Calculated properties

r2SCAN shifted to the HSE06 gap gives Ba3CaPdO6 (space group R-3c) a photon energy at which the direct absorption coefficient reaches 1 μm⁻¹ of 3.75 eV, a computed blueshift of the absorption onset from the bandgap of 0.24 eV, a photon energy at which the direct absorption coefficient reaches 10 μm⁻¹ of 3.92 eV, an optical absorption coefficient for vertical transitions at a wavelength of 589 nm of 0.00 per μm and an ideal solar conversion efficiency of a 0.5 micron thick PV cell without phonon-assisted absorption of 0.5 %.
r2SCAN shifted to the HSE06 gap gives CsRbMgF4 (space group I4mm) a photon energy at which the direct absorption coefficient reaches 1 μm⁻¹ of 8.50 eV, a computed blueshift of the absorption onset from the bandgap of 0.26 eV, a photon energy at which the direct absorption coefficient reaches 10 μm⁻¹ of 9.32 eV, an optical absorption coefficient for vertical transitions at a wavelength of 589 nm of 0.00 per μm and an ideal solar conversion efficiency of a 0.5 micron thick PV cell without phonon-assisted absorption of 0.0 %.
r2SCAN shifted to the HSE06 gap predicts that Zr2ON2 (space group P1) has a photon energy at which the direct absorption coefficient reaches 1 μm⁻¹ of 3.23 eV, a computed blueshift of the absorption onset from the bandgap of 0.49 eV, a photon energy at which the direct absorption coefficient reaches 10 μm⁻¹ of 3.86 eV, an optical absorption coefficient for vertical transitions at a wavelength of 589 nm of 0.00 per μm and an ideal solar conversion efficiency of a 0.5 micron thick PV cell without phonon-assisted absorption of 2.9 %.
r2SCAN shifted to the HSE06 gap predicts that Y$_{5}$Si$_{3}$N$_{9}$ (space group Cmce) has a photon energy at which the direct absorption coefficient reaches 1 μm⁻¹ of 3.47 eV, a computed blueshift of the absorption onset from the bandgap of 0.46 eV, a photon energy at which the direct absorption coefficient reaches 10 μm⁻¹ of 3.96 eV, an optical absorption coefficient for vertical transitions at a wavelength of 589 nm of 0.00 per μm and an ideal solar conversion efficiency of a 0.5 micron thick PV cell without phonon-assisted absorption of 1.7 %.